{"formula": "amorphous InGaZnO4 of low density (4.75 g/cm³)", "case": "O atom (bonded to 1 Ga and 2 Zn; to 1 In, 1 Ga and 1 Zn without the defect; 2.50 Å from the defect) at interstitial H (charge -1; as a hydroxyl; nearest metals Zn at 2.4 Å, In at 2.6 Å, In at 2.6 Å, In at 2.9 Å and Zn at 3.2 Å)", "xc": "HSE06 on r2SCAN geometries", "remark": "such values missed their lab check; a learned potential made the glass; it may ionize in a larger cell; metals trap two of the electrons, and in HSE06 such forms are almost never as stable as charge +1", "C_Q(¹⁷O) [MHz]": 4.50}
{"formula": "uncovered (111) face of copper", "case": "surface Cu atom (bonded to 9 Cu, and to O of the adsorbate; 0.1 Å above the adsorbate-free surface's top heavy atom; one of 2 alike) beside intact adsorbed HCHO, coverage 1.14 per nm²", "xc": "r2SCAN on r2SCAN+rVV10 geometries", "ground-state q_Bader(Cu) [e]": 0.18, "QTAIM charge of Cu in the presence of the core hole, including the hole's charge [e]": 0.67}
{"formula": "Ni5Ga3Sn2", "sg": "Cmcm", "case": "r2SCAN structure, axes a < c < b", "xc": "r2SCAN + spin-orbit coupling + Boltzmann transport with a constant mean free path", "remark": "the same calculation in r2SCAN missed its lab check; so anisotropic that a polycrystal's value can lie far from the mean", "apparent charge-carrier density from the modulus of the mean Hall constant at 295 K [×10²² cm⁻³]": 5.42, "μH/λ at 295 K (mean free path λ in nm) [cm²/(V s)]": 0.866}
{"formula": "gas-phase reaction SiF3(NEtMe) → SiF3(NHMe) + C2H4", "xc": "transition-state theory on ωB97M(2)//PBE0-D3(BJ)", "remark": "not checked against measurements", "log10 k_uni (s⁻¹) in the high-pressure limit at 200 °C": -21.6, "log10 k_uni (s⁻¹) in the high-pressure limit at 300 °C": -15.4, "log10 k_uni (s⁻¹) in the high-pressure limit at 400 °C": -11.0}
{"formula": "ZrO2 (monoclinic, P21/c)", "case": "clamped to the polar phase's (011) plane at +2% biaxial strain, in its own lowest orientation", "xc": "DFT (r2SCAN)", "remark": "not checked against measurements", "orientationally averaged static dielectric constant, clamped cell": 22.8, "static permittivity normal to the film (at fixed strain, with its long axis at about 45° to the film's normal, its twofold axis in the film's plane and the normal within its obtuse angle)": 24.1, "average high-frequency dielectric constant ε∞": 5.08, "lowest principal low-frequency permittivity at constant strain, electronic plus ionic": 20.2, "middle eigenvalue of the static dielectric tensor at fixed strain": 23.6, "largest eigenvalue of the static dielectric tensor at fixed strain": 24.4}
{"formula": "CoAl", "sg": "Pm-3m", "case": "free-standing 3.99 nm thick (110) film, 20 atomic layers, 300 K, current along [1-10]", "xc": "DFT (PBEsol)", "remark": "not checked against measurements", "Sharvin conductance per width GSh/W at a Fermi-level offset of -0.2 eV [G₀/nm]": 19.2, "Sharvin conductance per width GSh/W at a Fermi-level offset of -0.1 eV [G₀/nm]": 18.2, "Sharvin conductance per width GSh/W at a Fermi-level offset of +0.1 eV [G₀/nm]": 23.2, "Sharvin conductance per width GSh/W at a Fermi-level offset of +0.2 eV [G₀/nm]": 30.1}
{"formula": "rutile TiO2 with 1 Ti replaced by Ca and 2 interstitial hydrogen in a supercell of 8 formula units", "case": "lowest arrangement found, stress-free, space group Cm", "xc": "r2SCAN+rVV10", "remark": "not checked against measurements", "proportion of the valence band edge derived from oxygen states": 0.97, "Ti-projected weight of the conduction band edge": 0.96}
{"formula": "amorphous Si3N4 with 4.3 NH2 and 4.3 NH per 100 Å² of surface", "case": "reaction [C4H8O]* + Mo(CO)6 → [C4H8O]Mo(CO)5* + CO at a full inhibitor layer of butanal (bound by butanal → C4H8O*; 0.9 per nm²), 1.16 nm² cell", "xc": "rev-vdW-DF2//r2SCAN+rVV10", "remark": "not checked against measurements; a higher saddle may lie on the way; from a constrained structure, not a true saddle; its edge-sharing tetrahedra may be unusually reactive; one patch of a glass that a learned potential made; the slab has a lower form", "saddle-point energy relative to the isolated reactants [eV]": 1.98, "activation barrier relative to the adsorbed state [eV]": 2.44}
{"formula": "a parallel bilayer of MoS2 in AbA BcB stacking", "case": "at -4% biaxial strain, sites lettered from the bottom, anions in capitals", "xc": "HSE06-D3(BJ) on r2SCAN+rVV10 geometries", "remark": "not checked against measurements", "change in electrostatic potential from the bottom vacuum to the top vacuum [mV]": -37.7}
{"formula": "F-terminated rutile SnO2(110) (terminal fluorine 4.7 nm⁻², bridging fluorine 4.7 nm⁻²) with HF then adsorbed at a coverage of 1.6 nm⁻²", "case": "1.29 nm² cell", "xc": "HSE06//r2SCAN+rVV10", "remark": "sensitive to the slab's thickness", "VBM of the upper half of the slab vs. vacuum [eV]": -10.95, "LUMO level of the upper half of the slab relative to vacuum [eV]": -7.65}
{"formula": "InGaZnO4 (R3m) with Ce on 11.1% of the Ga sites (1.4×10²¹ cm⁻³)", "case": "crystal with Ga and Zn in separate layers, periodic array of neutral dopants, at the undoped r2SCAN lattice, no spin-orbit coupling", "xc": "TASK on r2SCAN geometries", "remark": "the same calculation in HSE06 missed its lab check; the band is ill-defined, so it's taken as rigid; dopant states pin the Fermi level, so the carrier count is an estimate", "Fermi level with the valence band maximum set to zero [eV]": 3.230, "energy upshift ΔE of the fundamental absorption edge [eV]": 0.566}
{"formula": "an O vacancy holding two H in amorphous In-Ga oxide (In:Ga = 3:1)", "case": "Fermi level at the conduction band minimum, against ½O2 and ½H2", "xc": "HSE06 (relaxed in HSE06)", "remark": "a learned potential made the glass; not checked against measurements", "standard deviation of the formation energy over sites, charge state +2 [eV]": 0.49, "standard deviation of the formation energy over sites, charge state 0 [eV]": 0.26}
{"formula": "Ti on Se's site in free-standing monolayer 2H-WSe2", "xc": "dielectric-dependent range-separated hybrid r2SCAN", "remark": "such values missed their lab check", "trap level Et − Ev (+/0) [eV]": 0.48, "trap depth Ec − Et (+/0) [eV]": 2.10, "(+1/0) transition level referenced to vacuum [eV]": -5.29, "trap level Et − Ev (0/−) [eV]": 2.31, "trap depth Ec − Et (0/−) [eV]": 0.26, "(0/-1) transition level referenced to vacuum [eV]": -3.45}
{"formula": "N dopant at the O site of amorphous Ga-Zn-O with cation ratio Ga:Zn = 1:5", "case": "charge +1, as N bonded to an O, with O bonded to Zn at 2.01 Å, Zn at 2.17 Å, and N bonded to Zn at 1.87 Å, Zn at 2.03 Å, Zn at 2.08 Å", "xc": "DFT (r2SCAN)", "remark": "a learned potential made the glass; the holes would rather be in the valence band", "d(O–N) [angstrom]": 1.534, "highest harmonic wavenumber of the defect with the host atoms frozen [cm^-1]": 768, "q_Bader of that O [e]": -0.85, "q_Bader of that N [e]": -0.88}
{"formula": "the gas-phase reaction Ti(C5Me5)(OMe)3 + HF → Ti(C5Me5)F(OMe)2 + MeOH", "xc": "CCSD(T)//PBE0-D3(BJ)", "remark": "not checked against measurements", "298 K reaction enthalpy [kJ/mol]": -38.9}
{"formula": "TiN(100) (bare) versus OH-terminated a-SiO2 at 4.1 per nm²", "case": "initial uptake of RuO4 after the inhibitor benzotriazole (100 Pa; a layer with a one-molecule gap in each cell wherever it stays), precursor at 10 Pa", "xc": "transition-state theory on optB88-vdW//r2SCAN+rVV10 (no better than guessing on published processes)", "remark": "r2SCAN+rVV10 missed its lab check on sticking probabilities; first steps on ideal surfaces, not a film's selectivity; one patch of a glass that a learned potential made; the limits are for a further step that takes 1 s or no time; the slab has a lower form; this approach missed its lab check on selectivity; uptake on SiO2 is rough; uptake on TiN(100) is rough", "lower-bound log₁₀ uptake-rate ratio, TiN(100)/SiO2, at 150 °C": 2.0, "lower-bound log₁₀ uptake-rate ratio, TiN(100)/SiO2, at 250 °C": -0.9, "lower-bound log₁₀ uptake-rate ratio, TiN(100)/SiO2, at 350 °C": -0.7, "upper limit of the common logarithm of the ratio of the uptake rate on the (100) surface of TiN to that on SiO2 at 150 °C": 14.1, "upper limit of the common logarithm of the ratio of the uptake rate on the (100) surface of TiN to that on SiO2 at 250 °C": 3.3, "upper limit of the common logarithm of the ratio of the uptake rate on the (100) surface of TiN to that on SiO2 at 350 °C": 4.8}
{"formula": "TiN", "sg": "Fm-3m", "case": "unsupported (100) film with a thickness of 2.33 nm, made, 11 atomic layers, 300 K, current along [001]", "xc": "DFT (r2SCAN)", "remark": "not checked against measurements", "Sharvin conductance per width GSh/W at a Fermi-level offset of -0.2 eV [G₀/nm]": 31.5, "Sharvin conductance per width GSh/W at a Fermi-level offset of -0.1 eV [G₀/nm]": 32.6, "Sharvin conductance per width GSh/W at a Fermi-level offset of +0.1 eV [G₀/nm]": 33.8, "Sharvin conductance per width GSh/W at a Fermi-level offset of +0.2 eV [G₀/nm]": 34.8}
{"formula": "CHCHCH(O)CHCCC(a) → CCHCH(O)CHCCC(a) + H(a) on the Ru(10-11) facet", "xc": "rev-vdW-DF2", "C-H bond length in the transition state (breaking bond) [angstrom]": 1.60, "abs(ν_imag) at the TS, rigid slab [cm^-1]": 671, "net atomic Bader charges summed over the adsorbate in the transition state [e]": -1.97, "E_ZPE(TS) − E_ZPE(IS) [eV]": -0.09}
{"formula": "[Zn(C6H6O7)(H2O)3] in water", "case": "octahedral, singlet, ligand bound by 1 alcohol OH and 2 carboxyl O, protonated at carboxyl O and coordinated alcohol O; ligand, in any protonation state: citrate", "xc": "B3LYP-D4/C-PCM with no outer waters", "harmonic wavenumber of the highest-frequency mode [cm^-1]": 3827}
{"formula": "anatase cell of 8 TiO2 units with bismuth replacing 1 of the titanium atoms and 1 H in the interstices", "case": "lowest arrangement found, stress-free, space group P1, the ideal anatase cell's axes a ≤ b", "xc": "DFT (PBEsol)", "remark": "the same calculation in r2SCAN+rVV10 missed its lab check; the cell is polar, so this may be a frozen ferroelectric's response", "soft-mode frequency along the a axis [cm^-1]": 236, "ω_soft (E ∥ b) [cm^-1]": 77, "ω_soft (E ∥ c) [cm^-1]": 250, "soft-mode dielectric strength normalised to the sum over all polar phonons (E ∥ a)": 0.11, "fraction of the b-axis ionic permittivity due to the soft mode": 0.49, "fraction of the c-axis ionic permittivity due to the soft mode": 0.11}
{"formula": "gaseous Co(SiH3)(CO)4", "case": "name: tetracarbonyl(silyl)cobalt", "xc": "ωB97M-V without VV10//ωB97X-D3(BJ)", "dipole moment μ [D]": 0.84}
{"formula": "Br_Ni in NiSi(010) (Ni/Si-terminated, site depth 5.0 Å)", "case": "axes b < a < c", "xc": "r2SCAN+rVV10 on rescaled rev-vdW-DF2 geometries", "remark": "the same calculation in rev-vdW-DF2 missed its lab check on pure metals; metastable, as a structure with a displaced host atom lies lower", "E_sub (Br from HBr(g) − ½ H2(g), Ni to FM bulk Ni) [eV]": 6.01}
{"formula": "aqueous half-reaction [MoO3(OH)]⁻ + 2 H2O + e⁻ ⇌ [MoO(OH)5]²⁻", "xc": "r2SCAN-D4/SMD//B3LYP-D4 with no outer waters and a literature proton hydration energy", "remark": "the same calculation in ωB97M-V/SMD missed its lab check; the method's mean absolute error on like measurements is 0.26 V", "E⁰ vs. standard hydrogen electrode [V]": -1.89}
{"formula": "reaction CF3CH2(g) + e⁻ → CF3CH(g) + H⁻(g)", "case": "parent molecule: 2,2,2-trifluoroethyl radical", "xc": "B2GP-PLYP-D3(BJ)//ωB97X-D3(BJ)", "remark": "not checked against measurements", "thermodynamic energy threshold E_thr at 0 K [eV]": 4.24}
{"formula": "single Li atom on free-standing monolayer 1H-MoSe2 with one Se of the top layer substituted by O", "xc": "HSE06+rVV10 on r2SCAN+rVV10 geometries", "remark": "not checked against measurements", "Ea for penetration of the sheet from above, from the landing site [eV]": 3.47, "Eb(bottom→top) through the sheet, referenced to the landing site [eV]": 2.95}
{"formula": "amorphous HfO2 with 6.7 OH/nm²", "case": "reaction O-H* + HfCp(NMe2)3 → O-Hf(C5H5)(NMe2)2* + HNMe2 (HfCp(NMe2)3 = (cyclopentadienyl)tris(dimethylamido)hafnium) at a full inhibitor layer of acetic acid (bound by AcOH + OH* → C2H3O2* + H2O; 6.7 per nm²), less one molecule per cell,, 1.19 nm² cell, gas at 10 Pa", "xc": "transition-state theory on HSE06-D3(BJ)//r2SCAN+rVV10", "remark": "not checked against measurements; a surface atom is drawn up, over an unknown barrier; from a constrained structure, not a true saddle; one patch of a glass that a learned potential made; other bonds change too; the top may be a constrained point on the way into the layer; with estimated vibrations", "log10(k_rev/s⁻¹) at 250 °C": -11.1}
{"formula": "gaseous Co(CO)(NO)(CNMe)⁻", "case": "doublet, anion of: carbonyl(methyl isocyanide)(nitrosyl)cobalt", "xc": "ωB97X-D3(BJ)", "min. Co-C distance (centre to ligand) [angstrom]": 1.763, "longest centre–ligand distance r_max(Co–C) [angstrom]": 1.805, "r(Co-N) (center to ligand) [angstrom]": 1.719, "θ_C-Co-C [°]": 102, "smallest C–Co–N bond angle [°]": 127, "largest angle subtended at Co by C and N [°]": 132}
{"formula": "gas-phase ion-pair formation e⁻ + toluene → CH2Ph⁺ + H⁻ + e⁻", "xc": "ωB97M-V//ωB97X-D3(BJ)", "remark": "not checked against measurements", "thermodynamic energy threshold E_thr at 0 K [eV]": 10.24}
{"formula": "single Ti atom on freestanding pristine monolayer GaSe", "xc": "RPBE on r2SCAN+rVV10 geometries", "remark": "not checked against measurements; a trap on the path costs more to leave; the highest hop lies on one face, not in the crossing; this method shows no barrier at that structure", "through-sheet diffusion barrier from where the atom lands [eV]": -0.03}
{"formula": "amorphous In-Ga-Zn-O (In:Ga:Zn = 4:2:3)", "case": "O atom (neighbours Ga at 1.88 Å (which has 4 O), In at 2.05 Å (5 O), In at 2.06 Å (5 O); 2.43 Å from the defect) at an O vacancy (charge 0; the missing O was bonded to 3 In and 1 Zn; nearest metals Zn at 1.8 Å, In at 2.1 Å, In at 2.6 Å, In at 2.7 Å and Ga at 3.1 Å)", "xc": "LAK on r2SCAN geometries", "remark": "such values missed their lab check; a learned potential made the glass", "C_Q(¹⁷O) [MHz]": 4.71, "quadrupole asymmetry parameter η": 0.15}
{"formula": "layered hexagonal (held flat) GaN with Ca on 8.33% of the cation sites and Zr on 8.33% of the cation sites", "case": "stress-free, one quasi-random Ga40Ca4Zr4N48 cell", "xc": "DFT (PBEsol)", "remark": "not checked against measurements", "cell length a [angstrom]": 3.407, "lattice constant c [angstrom]": 4.677}
{"formula": "amorphous In-Ga-Zn oxide (In:Ga:Zn = 5:1:6)", "case": "O atom (neighbours Zn at 1.96 Å (which has 4 O), Zn at 1.99 Å (4 O), In at 2.05 Å (5 O); 3.53 Å from the defect) at an O vacancy (charge 0; the missing O was bonded to 2 In and 1 Ga; nearest metals Ga at 1.5 Å, In at 1.8 Å, Zn at 3.2 Å, In at 3.3 Å and Zn at 3.4 Å)", "xc": "DFT (r2SCAN)", "remark": "such values missed their lab check; a learned potential made the glass; includes a lasting rearrangement of the glass; the sign means little, as η is near 1", "C_Q(¹⁷O) [MHz]": -3.91, "quadrupole asymmetry parameter η": 0.94}